Formula; Symmetry; System; Method; Result
Fe2Co2Ni3Au5; Cm; -; AM05; magnetic moment 0.90 μB per atom
CuGePSe; R3m; (11-20) surface, 5.8 Å film; r2SCAN meta-GGA; surface energy 0.62 J/m²